[r2SCAN + SOC] Sr2BN2H in No. 62: valence-band spin splitting Δv = 0.00 meV, VB spin-splitting coefficient α = 0.00 eV Å, conduction band spin-splitting energy = 0.00 meV, conduction band spin splitting parameter αc = 0.00 eV Å
[r2SCAN + SOC] CsKLiCl3 in No. 63: valence-band spin splitting Δv = 0.00 meV, VB spin-splitting coefficient α = 0.00 eV Å, conduction band spin-splitting energy = 0.00 meV, conduction band spin splitting parameter αc = 0.00 eV Å
[r2SCAN + SOC] Na2RhCuH6 in P-3m1: valence-band spin splitting Δv = 0.00 meV, VB spin-splitting coefficient α = 0.00 eV Å, conduction band spin-splitting energy = 0.00 meV, conduction band spin splitting parameter αc = 0.00 eV Å
[r2SCAN + SOC] Ag2PbMgCl6 in No. 146: valence-band spin splitting Δv = 4 meV, VB spin-splitting coefficient α = 0.12 eV Å, conduction band spin-splitting energy = 49 meV